First-principles data

crystal & symmetry & case & theory & result \\
\hline
MgAg2SnSe4 & I-4, #82 & - & PBEsol+SOC & formation energy -0.45 eV per atom \\
Mo2Ag3Co3 & Amm2, #38 & +3% uniaxial strain along [010] & PET-OMat-S (machine-learned potential) & volume 14.9 Å³ per atom \\